First-principles data

- AlN (P63mc) with Te on 2.78% of the N sites (1.3×10²¹ cm⁻³), periodic array of neutral dopants, at the undoped r2SCAN lattice, site symmetry m, no spin-orbit coupling: HSE06 on r2SCAN geometries (remark: not checked against measurements) scattering potential of the dopant for conduction electrons (product of cell volume and r.m.s. matrix element, wave vector change 0.63 Å⁻¹, 0.80 eV from the band edge) 68 eV Å³
- Sb-doped GaN (P63mc, 1.39% of N sites substituted, 6.1×10²⁰ cm⁻³), regularly spaced neutral dopants, constrained to the pristine r2SCAN cell, no SO coupling: DFT (r2SCAN) (remark: not checked against measurements) scattering potential of the dopant for conduction electrons (product of cell volume and r.m.s. matrix element, wave vector change 0.40 Å⁻¹, 0.65 eV from the band edge) 49 eV Å³
- hexagonal SiC (4H, P6₃mc) with 1.3×10²¹ V atoms/cm³ occupying 2.78% of the C positions, ordered neutral dopants, h site next to 4 Si, undoped-host r2SCAN lattice, site symmetry Cs, no SOC: DFT (r2SCAN) (remark: not checked against measurements; another form is close in energy, and other methods may prefer it) scattering potential of the dopant for conduction electrons (product of cell volume and r.m.s. matrix element, wave vector change 0.79 Å⁻¹, 0.40 eV from the band edge) 110 eV Å³
- bulk GaSb (F-43m) in which 1.56% of the antimony sites are occupied by tellurium (impurity density 2.7×10²⁰ cm⁻³), neutral dopant repeated periodically, cell clamped at the dopant-free r2SCAN+rVV10 lattice, SO coupling ignored: TASK on r2SCAN geometries (remark: not checked against measurements) scattering potential of the dopant for conduction electrons (product of cell volume and r.m.s. matrix element, wave vector change 0.89 Å⁻¹, 0.18 eV from the band edge) 97 eV Å³
- Sc-substituted InP (F-43m, In-site dopant fraction 6.25%, dopant concentration 1.2×10²¹ cm⁻³), neutral dopant repeated periodically, cell clamped at the dopant-free r2SCAN+rVV10 lattice, SO coupling ignored: DFT (r2SCAN) (remark: not checked against measurements) scattering potential of the dopant for conduction electrons (product of cell volume and r.m.s. matrix element, wave vector change 1.07 Å⁻¹, 0.81 eV from the band edge) 77 eV Å³
- bulk InP (F-43m) in which 1.56% of the indium sites are occupied by boron (impurity density 3.1×10²⁰ cm⁻³), neutral dopant repeated periodically, cell clamped at the dopant-free r2SCAN+rVV10 lattice, SO coupling ignored: LAK on r2SCAN geometries (remark: not checked against measurements) scattering potential of the dopant for conduction electrons (product of cell volume and r.m.s. matrix element, wave vector change 0.93 Å⁻¹, 0.88 eV from the band edge) 250 eV Å³
- iodine-doped cubic-phase ZnS (F-43m) (I on 3.12% of S sites, 8.0×10²⁰ I atoms per cm³), regularly spaced neutral dopants, constrained to the pristine r2SCAN cell, no SO coupling: LAK on r2SCAN geometries (remark: not checked against measurements) scattering potential of the dopant for conduction electrons (product of cell volume and r.m.s. matrix element, wave vector change 0.58 Å⁻¹, 1.17 eV from the band edge) 72 eV Å³
- InSb (F-43m) with Te on 1.56% of the Sb sites (2.3×10²⁰ cm⁻³), periodic array of neutral dopants, at the undoped r2SCAN+rVV10 lattice, no spin-orbit coupling: DFT (r2SCAN) (remark: not checked against measurements) scattering potential of the dopant for conduction electrons (product of cell volume and r.m.s. matrix element, wave vector change 0.83 Å⁻¹, 0.75 eV from the band edge) 100 eV Å³
- Bi-doped GaN (P63mc, 1.39% of N sites substituted, 6.1×10²⁰ cm⁻³), regularly spaced neutral dopants, constrained to the pristine r2SCAN cell, no SO coupling: LAK on r2SCAN geometries (remark: not checked against measurements) scattering potential of the dopant for conduction electrons (product of cell volume and r.m.s. matrix element, wave vector change 0.40 Å⁻¹, 0.65 eV from the band edge) 64 eV Å³
- bulk ZnSe (F-43m) in which 3.12% of the selenium sites are occupied by iodine (impurity density 6.9×10²⁰ cm⁻³), regularly spaced neutral dopants, constrained to the pristine r2SCAN cell, no SO coupling: DFT (r2SCAN) (remark: not checked against measurements) scattering potential of the dopant for conduction electrons (product of cell volume and r.m.s. matrix element, wave vector change 0.55 Å⁻¹, 1.38 eV from the band edge) 8 eV Å³
- P63mc phase of GaN incorporating 1.2×10²¹ Sc atoms per cm³ in place of 2.78% of its Ga atoms, regularly spaced neutral dopants, constrained to the pristine r2SCAN cell, no SO coupling: TASK on r2SCAN geometries (remark: not checked against measurements) scattering potential of the dopant for conduction electrons (product of cell volume and r.m.s. matrix element, wave vector change 0.61 Å⁻¹, 1.21 eV from the band edge) 25 eV Å³
- bulk GaAs (F-43m) in which 1.56% of the gallium sites are occupied by aluminum (impurity density 3.4×10²⁰ cm⁻³), regularly spaced neutral dopants, constrained to the pristine r2SCAN cell, no SO coupling: LAK on r2SCAN geometries (remark: not checked against measurements) scattering potential of the dopant for conduction electrons (product of cell volume and r.m.s. matrix element, wave vector change 0.96 Å⁻¹, 0.43 eV from the band edge) 26 eV Å³
- Ta-doped β-Ga2O3 (C2/m, 4.17% of Ga sites substituted, 1.6×10²¹ cm⁻³), periodic supercell, dopant charge state q = 0, site next to 6 O, undoped r2SCAN cell parameters, site point group m, SOC not included: HSE06 on r2SCAN geometries (remark: not checked against measurements) scattering potential of the dopant for conduction electrons (product of cell volume and r.m.s. matrix element, wave vector change 0.67 Å⁻¹, 1.21 eV from the band edge) 19 eV Å³
- 2H-WS2 (P63/mmc) with Te on 1% of the S sites (3.7×10²⁰ cm⁻³), bulk layered crystal, periodic array of neutral dopants, at the undoped r2SCAN+rVV10 lattice, no spin-orbit coupling: r2SCAN on r2SCAN+rVV10 geometries (remark: not checked against measurements) scattering potential of the dopant for conduction electrons (product of cell volume and r.m.s. matrix element, wave vector change 0.79 Å⁻¹, 0.02 eV from the band edge) 2 eV Å³